Calculated properties

monoclinic ZrO2 [P21/c], H on O's site, threefold O site, charge -1, no free-carrier scattering, 1e20 defects/cm³, averaged over directions / r²SCAN + T-matrix and Boltzmann transport (remark: this method missed its lab check on dopants that give free carriers; the defect's scattering is probably a little low; the change in the bonds probably reaches beyond the atoms calculated; the host's anharmonic force constants fit less well than usual; sensitive to a small gap between the defect's levels) / reduction in lattice thermal conductivity at 300 K: 15 % / extra thermal resistivity at T = 300 K: 16 m K/kW
AlSb [F-43m], Hf on Al's site, charge +1, no free-carrier scattering, 1e20 defects/cm³ / r²SCAN + T-matrix and Boltzmann transport (remark: this method missed its lab check on dopants that give free carriers; the defect's scattering is probably a little low) / reduction in lattice thermal conductivity at 300 K: 68 % / extra thermal resistivity at T = 300 K: 34 m K/kW
rutile SnO2 [P42/mnm], interstitial Li, charge +1, no free-carrier scattering, 1e20 defects/cm³, averaged over directions / PBEsol (partly with r²SCAN force constants) + T-matrix and Boltzmann transport (remark: the same calculation in r2SCAN missed its lab check on dopants that give free carriers; the defect's scattering is probably a little low) / reduction in lattice thermal conductivity at 300 K: 14 % / extra thermal resistivity at T = 300 K: 4.4 m K/kW
3C-SiC, Na(C) center, 1×10²⁰ defects per cm³ in the +2 charge state, 1 unpaired spin each, Na displaced from the lattice site, without phonon-carrier scattering / PBEsol (partly with r²SCAN force constants) + T-matrix and Boltzmann transport (remark: the same calculation in r2SCAN missed its lab check on dopants that give free carriers; the defect's scattering is probably a little low; leaves out scattering by the defect's spin or reorientation; from a small supercell, whose images affect the defect strongly; rough, as an atom is too loosely held to be harmonic) / reduction in lattice thermal conductivity at 300 K: 66 % / extra thermal resistivity at T = 300 K: 4.0 m K/kW
ZnO, Ni(i) center, q = +2, S = 2/2, n_def = 1×10²⁰ cm⁻³, without phonon–carrier scattering, orientational average / PBEsol (partly with r²SCAN force constants) + T-matrix and Boltzmann transport (remark: the same calculation in r2SCAN missed its lab check on dopants that give free carriers; the defect's scattering is probably a little low; leaves out scattering by the defect's spin or reorientation) / reduction in lattice thermal conductivity at 300 K: 38 % / extra thermal resistivity at T = 300 K: 13 m K/kW
GaN, As(i) center, charge state +3, free-carrier scattering neglected, defect concentration 1 × 10²⁰ cm⁻³, directionally averaged / r²SCAN + T-matrix and Boltzmann transport (remark: this method missed its lab check on dopants that give free carriers; the defect's scattering is probably a little low) / reduction in lattice thermal conductivity at 300 K: 72 % / extra thermal resistivity at T = 300 K: 11 m K/kW
alpha-Al2O3 [R-3c], Co(i) center, q = +1, S = 2/2, n_def = 1×10²⁰ cm⁻³, without phonon–carrier scattering, orientational average / PBEsol (partly with r²SCAN force constants) + T-matrix and Boltzmann transport (remark: the same calculation in r2SCAN missed its lab check on dopants that give free carriers; the defect's scattering is probably a little low; leaves out scattering by the defect's spin or reorientation) / reduction in lattice thermal conductivity at 300 K: 23 % / extra thermal resistivity at T = 300 K: 8.3 m K/kW
MgO, vanadium atom occupying a Mg lattice site, 1 × 10^20 defects per cm^3, each with charge +1 and 2 unpaired electrons, no phonon scattering by free carriers / PBEsol (partly with r²SCAN force constants) + T-matrix and Boltzmann transport (remark: the same calculation in r2SCAN missed its lab check on dopants that give free carriers; the defect's scattering is probably a little low; leaves out scattering by the defect's spin or reorientation; sensitive to a small gap between the defect's levels) / reduction in lattice thermal conductivity at 300 K: 12 % / extra thermal resistivity at T = 300 K: 2.6 m K/kW